First-principles data

- metathesis reaction BCl2CH2CH3 + Zn(C2H5)2 → BCl(CH2CH3)2 + Zn(C2H5)Cl in the gas phase: transition-state theory with Eckart tunneling on r2SCAN-D4//ωB97X-D3(BJ) (remark: not checked against measurements) log₁₀ of the rate coefficient in cm³ molecule⁻¹ s⁻¹ at 100 °C in the high-pressure limit -16.9, log₁₀ of the rate coefficient in cm³ molecule⁻¹ s⁻¹ at 200 °C in the high-pressure limit -16.7, log₁₀ of the rate coefficient in cm³ molecule⁻¹ s⁻¹ at 300 °C in the high-pressure limit -16.5, log₁₀ of the rate coefficient in cm³ molecule⁻¹ s⁻¹ at 400 °C in the high-pressure limit -16.4
- gas-phase protolysis Ir(CH2CHCHCH2)Cp + HCOOH → Ir(CH2CHCHCH2)(HCOO) + CpH: transition-state theory with Eckart tunneling on r2SCAN-D4//ωB97X-D3(BJ) (remark: the same calculation in ωB97M-V missed its lab check on rates) log₁₀ of the rate coefficient in cm³ molecule⁻¹ s⁻¹ at 100 °C in the high-pressure limit -29.1, log₁₀ of the rate coefficient in cm³ molecule⁻¹ s⁻¹ at 200 °C in the high-pressure limit -26.0, log₁₀ of the rate coefficient in cm³ molecule⁻¹ s⁻¹ at 300 °C in the high-pressure limit -23.9, log₁₀ of the rate coefficient in cm³ molecule⁻¹ s⁻¹ at 400 °C in the high-pressure limit -22.5
- the gas-phase ligand exchange Ru(CH2CHCH2)2(cod) + SiH2Cl2 → Ru(CH2CHCH2)(cod)Cl + SiH2ClCH2CHCH2, cod: 1,5-cyclooctadiene: transition-state theory with Eckart tunneling on PW6B95-D3(BJ)//ωB97X-D3(BJ) (remark: not checked against measurements; part of the path wasn't followed, so the barrier may be higher) log₁₀ of the rate coefficient in cm³ molecule⁻¹ s⁻¹ at 100 °C in the high-pressure limit -33.4, log₁₀ of the rate coefficient in cm³ molecule⁻¹ s⁻¹ at 200 °C in the high-pressure limit -29.5, log₁₀ of the rate coefficient in cm³ molecule⁻¹ s⁻¹ at 300 °C in the high-pressure limit -27.0, log₁₀ of the rate coefficient in cm³ molecule⁻¹ s⁻¹ at 400 °C in the high-pressure limit -25.2
- gas-phase reaction TaF4I + HI → TaF3I2 + HF: transition-state theory with Eckart tunneling on CCSD(T)//ωB97X-D3(BJ) (remark: the same calculation in ωB97M-V missed its lab check on rates; its basis overbinds saddles with such heavy atoms, so the barrier is probably too low) log₁₀ of the rate coefficient in cm³ molecule⁻¹ s⁻¹ at 100 °C in the high-pressure limit -18.9, log₁₀ of the rate coefficient in cm³ molecule⁻¹ s⁻¹ at 200 °C in the high-pressure limit -17.8, log₁₀ of the rate coefficient in cm³ molecule⁻¹ s⁻¹ at 300 °C in the high-pressure limit -17.1, log₁₀ of the rate coefficient in cm³ molecule⁻¹ s⁻¹ at 400 °C in the high-pressure limit -16.5
- metathesis reaction Al(CH3)2Cl + BCl3 → Al(CH3)Cl2 + BCl2CH3 in the gas phase: transition-state theory with Eckart tunneling on PBE0-D3(BJ)//ωB97X-D3(BJ) (remark: not checked against measurements) log₁₀ of the rate coefficient in cm³ molecule⁻¹ s⁻¹ at 100 °C in the high-pressure limit -16.3, log₁₀ of the rate coefficient in cm³ molecule⁻¹ s⁻¹ at 200 °C in the high-pressure limit -16.0, log₁₀ of the rate coefficient in cm³ molecule⁻¹ s⁻¹ at 300 °C in the high-pressure limit -15.8, log₁₀ of the rate coefficient in cm³ molecule⁻¹ s⁻¹ at 400 °C in the high-pressure limit -15.6
- RuCl4 + N2O → RuOCl4 + N2 (O transfer, gas phase): transition-state theory with Eckart tunneling on ωB97M-V//ωB97X-D3(BJ) (remark: this method missed its lab check on rates; a ground state's spin is unsure; spin-contaminated; a far lower saddle may exist) log₁₀ of the rate coefficient in cm³ molecule⁻¹ s⁻¹ at 100 °C in the high-pressure limit -37.9, log₁₀ of the rate coefficient in cm³ molecule⁻¹ s⁻¹ at 200 °C in the high-pressure limit -32.5, log₁₀ of the rate coefficient in cm³ molecule⁻¹ s⁻¹ at 300 °C in the high-pressure limit -29.0, log₁₀ of the rate coefficient in cm³ molecule⁻¹ s⁻¹ at 400 °C in the high-pressure limit -26.5
- vapor-phase conversion of SiH(CH3)2(N(CH3)2) to SiH2(CH3)(N(CH3)2) through ligand exchange with BH3 (coproduct BH2CH3): transition-state theory with Eckart tunneling on r2SCAN-D4//ωB97X-D3(BJ) (remark: not checked against measurements; the pair may be trapped as a complex) log₁₀ of the rate coefficient in cm³ molecule⁻¹ s⁻¹ at 100 °C in the high-pressure limit -18.2, log₁₀ of the rate coefficient in cm³ molecule⁻¹ s⁻¹ at 200 °C in the high-pressure limit -17.4, log₁₀ of the rate coefficient in cm³ molecule⁻¹ s⁻¹ at 300 °C in the high-pressure limit -16.9, log₁₀ of the rate coefficient in cm³ molecule⁻¹ s⁻¹ at 400 °C in the high-pressure limit -16.4
- gas-phase reaction Ta(CH3)3Cl2 + PH3 → Ta(CH3)3(PH2)Cl + HCl: transition-state theory with Eckart tunneling on PW6B95-D3(BJ)//ωB97X-D3(BJ) (remark: the same calculation in ωB97M-V missed its lab check on rates) log₁₀ of the rate coefficient in cm³ molecule⁻¹ s⁻¹ at 100 °C in the high-pressure limit -33.5, log₁₀ of the rate coefficient in cm³ molecule⁻¹ s⁻¹ at 200 °C in the high-pressure limit -29.2, log₁₀ of the rate coefficient in cm³ molecule⁻¹ s⁻¹ at 300 °C in the high-pressure limit -26.4, log₁₀ of the rate coefficient in cm³ molecule⁻¹ s⁻¹ at 400 °C in the high-pressure limit -24.3
- metathesis reaction TaH3F2 + SiH4 → TaH4F + SiH3F in the gas phase: transition-state theory with Eckart tunneling on r2SCAN-D4//ωB97X-D3(BJ) (remark: not checked against measurements) log₁₀ of the rate coefficient in cm³ molecule⁻¹ s⁻¹ at 100 °C in the high-pressure limit -27.2, log₁₀ of the rate coefficient in cm³ molecule⁻¹ s⁻¹ at 200 °C in the high-pressure limit -24.3, log₁₀ of the rate coefficient in cm³ molecule⁻¹ s⁻¹ at 300 °C in the high-pressure limit -22.4, log₁₀ of the rate coefficient in cm³ molecule⁻¹ s⁻¹ at 400 °C in the high-pressure limit -21.1
- metathesis reaction AlH(CH3)2 + SiCl(CH3)3 → AlH(CH3)Cl + Si(CH3)4 in the gas phase: transition-state theory with Eckart tunneling on CCSD(T)//ωB97X-D3(BJ) (remark: not checked against measurements) log₁₀ of the rate coefficient in cm³ molecule⁻¹ s⁻¹ at 100 °C in the high-pressure limit -29.2, log₁₀ of the rate coefficient in cm³ molecule⁻¹ s⁻¹ at 200 °C in the high-pressure limit -26.3, log₁₀ of the rate coefficient in cm³ molecule⁻¹ s⁻¹ at 300 °C in the high-pressure limit -24.4, log₁₀ of the rate coefficient in cm³ molecule⁻¹ s⁻¹ at 400 °C in the high-pressure limit -23.0
- the gas-phase protolysis MnCp2 + HCl → MnCpCl + CpH: transition-state theory with Eckart tunneling on r2SCAN-D4//ωB97X-D3(BJ) (remark: the same calculation in ωB97M-V missed its lab check on rates; a ground state's spin is unsure; a lower saddle may exist) log₁₀ of the rate coefficient in cm³ molecule⁻¹ s⁻¹ at 100 °C in the high-pressure limit -12.4, log₁₀ of the rate coefficient in cm³ molecule⁻¹ s⁻¹ at 200 °C in the high-pressure limit -12.5, log₁₀ of the rate coefficient in cm³ molecule⁻¹ s⁻¹ at 300 °C in the high-pressure limit -12.6, log₁₀ of the rate coefficient in cm³ molecule⁻¹ s⁻¹ at 400 °C in the high-pressure limit -12.6
- protolysis of Ir(Me-amd)(CO)2 by HCOOH in the gas phase, giving Ir(HCOO)(CO)2 and HMe-amd, HMe-amd: N,N'-dimethylacetamidine, Me-amd: N,N'-dimethylacetamidinate: transition-state theory with Eckart tunneling on PBE0-D3(BJ)//ωB97X-D3(BJ) (remark: the same calculation in ωB97M-V missed its lab check on rates) log₁₀ of the rate coefficient in cm³ molecule⁻¹ s⁻¹ at 100 °C in the high-pressure limit -19.1, log₁₀ of the rate coefficient in cm³ molecule⁻¹ s⁻¹ at 200 °C in the high-pressure limit -18.4, log₁₀ of the rate coefficient in cm³ molecule⁻¹ s⁻¹ at 300 °C in the high-pressure limit -17.8, log₁₀ of the rate coefficient in cm³ molecule⁻¹ s⁻¹ at 400 °C in the high-pressure limit -17.4